Computed values

LAK + Landauer transport predicts that the fcc Ir(111) / one sheet of graphene / fcc Ir(111) junction (listed from the bottom up, matched at 13:16:13 surface cells, strained by up to 0.2%, each crystal's close-packed rows turned from the last one's by 14° then 14°, the two leads aligned, taking the sheet's zigzag rows) (remark: the same calculation in r2SCAN missed its lab check on sharp joins of pure metals; an idealized interface; a layer is distorted or partly rebuilt; a lower structure may exist) has an areal resistance of 2.60 fΩ m², a mean electron reflection probability of 82.9 % and a G/A (Landauer) of 0.3191 ×10¹⁵ S/m².